{"formula": "tetragonal Mg2PdBi", "sg": "No. 123", "case": "neutral Va_{Pd} defect, 32-atom cell, from the pure elements", "xc": "GGA-PBEsol", "ΔE_f [eV]": 1.48}
{"formula": "Co6PdPt3Ni6", "sg": "Fmm2", "xc": "EAM (force field)", "volume per atom [Å³/atom]": 11.8}
{"formula": "trigonal FeCoNi2", "sg": "No. 164", "case": "(11-20) facet, 4.9 Å film", "xc": "HSE", "maximum local spin moment [μ_B]": 3.345}
{"formula": "rhombohedral Sc4Pd2Al", "sg": "No. 166", "case": "(0001) facet, 22.0 Å film", "xc": "r²SCAN", "average nearest-neighbor distance ⟨d_NN⟩ [angstrom]": 2.788, "geometric slab thickness excluding atomic radii [angstrom]": 20.53, "minimum interatomic distance [angstrom]": 2.752}
{"formula": "K2NiF4-type distrontium ruthenate", "case": "Cl_{O} defect (next to 1 Ru), 1 in 20", "xc": "N12", "remark": "doubtful: it includes the strain energy of another functional's geometry", "substitutional energy [eV]": 1.44}
{"formula": "In2Al5P4Sb3", "sg": "Cm", "xc": "TASK", "theoretical maximum bandgap in the neighbourhood of the Fermi energy [eV]": 1.298, "theoretical HOMO-LUMO gap [eV]": 1.298}
{"formula": "monoclinic Ba2Nb2O7", "sg": "No. 12", "xc": "HSE", "theoretical minimum vertical band gap [eV]": 5.865}
{"formula": "triclinic Hf5ZrC3O2", "sg": "No. 1", "xc": "r²SCAN", "volume per atom [Å³/atom]": 13.3}